When Au (Fm-3m) is measured, the work function is 5.1 eV (approximate value). Calculations on the (311) surface of Au (Fm-3m) (3.7 Å film) with PBEsol yield an E_vac − EF of 5.3 eV. With PBE, we obtain for the (001) face of epsilon-NTi2 (#136) (7.5 Å film) an E_vac − EF of 2.9 eV. With PBEsol, we obtain for the (0001) face of MgNi4S6 (#148) (10.7 Å film) an E_vac − EF of 5.1 eV. Calculations on the (100) face of GeSnW (#12) (17.3 Å film) with PBE yield an E_vac − EF of 4.4 eV. Calculations on a chlorine substitutional on selenium (Cl(Se)) (site 3 of 3) in a sheet of PdSe6Ta2 (16.7% Cl) with optB88-vdW (remark: doubtful) yield an E_vac − EF of 4.9 eV. Calculations on the (100) surface of TiPtSi2 (Pmn21) (4.0 Å film) with PBE yield an E_vac − EF of 4.6 eV. Calculations on the (001) surface of LuNi4P2 (P42/mnm) (8.9 Å film) with PBE yield an E_vac − EF of 4.2 eV. With PBEsol, we obtain for the (001) face of AgCaZn (#12) (10.6 Å film) an E_vac − EF of 3.0 eV. With LDA, we obtain for a (010) film of CrAs (about 7 Å thick, with Sb for the outermost As) an E_vac − EF of 5.0 eV. Calculations on the (001) face of FeNi (#51) (17.2 Å film) with r2SCAN yield an E_vac − EF of 4.6 eV. Calculations on a tantalum substitutional on hafnium (Ta(Hf)) in a sheet of HfSTe3W (16.7% Ta) with PBE (remark: doubtful) yield an E_vac − EF of 4.8 eV. With WC, we obtain for the (001) face of CoFe (#67) (7.9 Å film) an E_vac − EF of 4.6 eV. Calculations on the (001) face of NiS (#225) (4.7 Å film) with PBEsol yield an E_vac − EF of 5.1 eV. With LDA, we obtain for Bi substituting for Pt in a sheet of PtSe2 (14.3% Bi) an E_vac − EF of 5.3 eV. Calculations on a (110)-oriented film of BrCaPSr (about 9 Å thick (on the ordered crystal's own axes), with Cd for the outermost Ca) with PBE yield an E_vac − EF of 3.9 eV. Calculations on the (001) surface of alpha-Sr2VO4 (I4/mmm) (19.2 Å film) with r2SCAN yield an E_vac − EF of 2.1 eV. Calculations on the (10-10) face of CrMo3N4 (#164) (9.7 Å film) with PBEsol (remark: doubtful) yield an E_vac − EF of 4.8 eV. With PBE, we obtain for the (100) face of TaW2 (#69) (6.4 Å film) (remark: doubtful: the cell's symmetry or starting geometry may have kept it from a lower structure) an E_vac − EF of 4.0 eV. With r2SCAN, we obtain for the (100) face of N2TaW (#44) (5.8 Å film) an E_vac − EF of 4.6 eV. When HfN (Fm-3m) is measured, the work function is 3.7 eV. With r2SCAN, we obtain for the (10-10) face of HfN (#194) (10.9 Å film) an E_vac − EF of 4.0 eV. With LDA, we obtain for a 2D form of HfSe2Te2Zr (#10) (2 layers) an E_vac − EF of 5.2 eV. Calculations on the (110) face of BC2Sc2 (#139) (4.7 Å film) with PBE yield an E_vac − EF of 3.0 eV. With PBEsol, we obtain for the (10-10) face of MoRe (#166) (4.8 Å film) an E_vac − EF of 4.2 eV. Calculations on a 2D form of SeTeZr with PBEsol yield an E_vac − EF of 4.9 eV.